Calculated properties

In dissolved in CoSi₂ (cobalt disilicide) (space group Fm3̄m) (rich limits from the elemental reference phases or the onset of spontaneous vacancy formation, neglecting secondary compound phases) was studied in optB86b-vdW on r2SCAN geometries (remark: the same calculation in r2SCAN missed its lab check; may not be converged with the cell's size; this route is in doubt), where its Q (V_Si mechanism, equilibrium, Co-rich, from the most stable site) equals 2.53 eV and its equilibrium activation energy Q for diffusion via Si vacancies in the Si-rich limit, measured from its lowest-energy site equals 3.20 eV.
Within RPBE on r2SCAN geometries, Zn dissolved in TiSi₂ (titanium disilicide) (space group Cmcm) (rich limits from the elemental reference phases or the onset of spontaneous vacancy formation, neglecting secondary compound phases) (remark: the same calculation in r2SCAN missed its lab check) is found to have a Q (V_Si mechanism, equilibrium, Ti-rich, from the most stable site) of 0.86 eV and an equilibrium activation energy Q for diffusion via Si vacancies in the Si-rich limit, measured from its lowest-energy site of 1.54 eV.
Within RPBE on r2SCAN geometries, Al dissolved in IrSi (iridium monosilicide) (space group Pnma) (rich limits from the elemental reference phases or the onset of spontaneous vacancy formation, neglecting secondary compound phases) (remark: the same calculation in r2SCAN missed its lab check) is found to have a Q (V_Si mechanism, equilibrium, Ir-rich, from the most stable site) of 2.86 eV and an equilibrium activation energy Q for diffusion via Si vacancies in the Si-rich limit, measured from its lowest-energy site of 5.38 eV.
Within optB86b-vdW on r2SCAN geometries, dissolved Bi in ZrSi2 (space group Cmcm) (rich limits set by the pure elements or spontaneous vacancies, ignoring other compounds) (remark: the same calculation in r2SCAN missed its lab check) is found to have a Q (V_Si mechanism, equilibrium, Zr-rich, from the most stable site) of 0.54 eV and an equilibrium activation energy Q for diffusion via Si vacancies in the Si-rich limit, measured from its lowest-energy site of 1.54 eV.
Sn dissolved in TiSi (titanium monosilicide) (space group Pnma) (rich limits from the elemental reference phases or the onset of spontaneous vacancy formation, neglecting secondary compound phases) was studied in PBEsol on r2SCAN geometries (remark: the same calculation in r2SCAN missed its lab check), where its Q (V_Si mechanism, equilibrium, Ti-rich, from the most stable site) equals 4.22 eV and its equilibrium activation energy Q for diffusion via Si vacancies in the Si-rich limit, measured from its lowest-energy site equals 5.93 eV.